Calculated properties

compound	system	functional	remark	result
a-SiO2 slab with a surface OH concentration of 4.1 per nm²	reaction (O)2AlCl* + H2O → (O)2Al(OH)* + HCl (co-reactant's ligand exchange; following O-H* + AlCl3 → O-AlCl2* + HCl and then O-H* + O-AlCl2* → (O)2AlCl* + HCl; the grafted Al is bonded to two O and one OH of the surface), A_cell = 1.45 nm²	RPBE//r2SCAN+rVV10	r2SCAN+rVV10 missed its lab check on barriers; a lower path may exist; no saddle was found; one patch of a glass that a learned potential made	forward barrier from the adsorbed state 0.94 eV; maximum rise in energy from any state to a later one on the full reaction and desorption profile 1.00 eV
bare Ge(100), with buckled dimers (p(2×2))	reaction SiH2Cl2 → SiH2Cl* + Cl* (dissociative adsorption), in-plane supercell area 1.28 nm²	RPBE//r2SCAN+rVV10	r2SCAN+rVV10 missed its lab check on barriers; a barrierless path may exist	Ea (relative to the adsorbed state) 0.39 eV; ETS relative to separated reactants 0.57 eV; reverse barrier height Eb,rev 1.13 eV; overall activation energy, largest rise from any state to a later one 0.57 eV
(110) surface of silicon with every outermost atom terminated by a single hydrogen atom	etch step (*Si)(*SiH)2Si(OH) + HF(g) → (*SiH)2SiF(OH) + *SiH (HF breaking the Si-Si back bond), A_cell = 1.25 nm²	rev-vdW-DF2//r2SCAN+rVV10	r2SCAN+rVV10 missed its lab check on barriers	forward barrier from the adsorbed state 1.91 eV; TS energy relative to isolated reactants 1.47 eV; back-reaction barrier 2.32 eV
amorphous Si3N4 functionalized with NH2 (4.3/nm²) and NH (4.3/nm²)	etch step (*N)2(*NH)Si(NH2) + HF(g) → (*N)(*NH)SiF(NH2) + *NH (HF breaking the Si-N back bond (to *N), with a neighbouring group of the surface as the proton's relay), four-coordinate Si site, Si-N = 1.71/1.71/1.81/1.85 Å in the initial state, 1.85 Å bond dissociates, 1.16 nm² periodic cell	HSE06-D3(BJ)//r2SCAN+rVV10	r2SCAN+rVV10 missed its lab check on barriers; a higher saddle may lie on the way; its edge-sharing tetrahedra may be unusually reactive; one patch of a glass that a learned potential made; one site of one small amorphous model; the saddle covers only a later part of the step; the surface is metastable, as it has a lower form	activation energy, Ea, relative to an intermediate 1.02 eV; TS energy relative to isolated reactants 0.15 eV